monoclinic Cs$_3$LuI$_6$ (No. 5) / HSE / computed E$_g$ 4.79 eV
tetragonal BaRh$_2$SbAs (No. 107) / r²SCAN / computed E$_g$ 0.00 eV
NiFeVO5 (C2/c) / PBE+U / computed E$_g$ 1.69 eV
monoclinic lithium tungsten oxide (No. 5) / r²SCAN / computed E$_g$ 5.25 eV [lab value: Li2WO4 (R-3): optical gap = 3.5 eV (indirect-transition Tauc fit, Kubelka-Munk Tauc plot)]
orthorhombic LiGeBO$_4$ (No. 24) / HSE / computed E$_g$ 5.95 eV
trigonal Re$_3$PtB$_5$ (No. 156) / GGA-PBE / computed E$_g$ 0.00 eV
Li2AuSb (F-43m) / HSEsol / computed E$_g$ 0.00 eV
MnGa4P5 (I-4) / r²SCAN / computed E$_g$ 0.00 eV
trigonal U$_2$Pt$_5$In$_4$ (No. 164), nonmagnetic calculation / r²SCAN / computed E$_g$ 0.00 eV
triclinic BaPb$_3$O$_3$Cl$_2$ (No. 1) / HSE / computed E$_g$ 3.51 eV
tetragonal Cu$_3$AsSe$_4$ (No. 121) / HSE / computed E$_g$ 0.00 eV [lab value: band gap = 0.88 eV (298 K)]
monoclinic Na$_5$ReO$_6$ (No. 12) / GW (G0W0@r2SCAN) / computed E$_g$ 4.56 eV
orthorhombic Au$_3$Br$_2$ (No. 63) / HSE / computed E$_g$ 2.13 eV
triclinic VN$_3$S$_2$Cl$_2$ (No. 2) / HSE / computed E$_g$ 1.73 eV
tetragonal LaBi$_2$O$_4$I (No. 123) / HSE06+D3 / computed E$_g$ 2.09 eV
tetragonal barium metatantalate (No. 123) / r²SCAN / computed E$_g$ 2.36 eV [lab value: BaTa2O6 (orthorhombic): band gap = 4.1 eV]
tetragonal Mn$_4$SnTe$_5$ (No. 139) / HSE / computed E$_g$ 0.00 eV
cubic arsane (No. 198) / HSE / computed E$_g$ 5.21 eV
rhombohedral potassium trithioantimonate(III) (No. 161) / GGA-PBE / computed E$_g$ 2.60 eV
orthorhombic CsSbTeO$_6$ (No. 74) / r²SCAN / computed E$_g$ 1.61 eV
hexagonal SrAgAs (No. 194) / HSE06 with spin-orbit coupling / computed E$_g$ 0.29 eV
Li2FeTiO4 (Cm) / r2SCAN+U / computed E$_g$ 1.24 eV
trigonal AuBe$_2$N (No. 164) / r²SCAN / computed E$_g$ 0.00 eV
monoclinic Cs$_4$Bi$_5$Se$_{10}$ (No. 12) / r2SCAN+rVV10 / computed E$_g$ 0.00 eV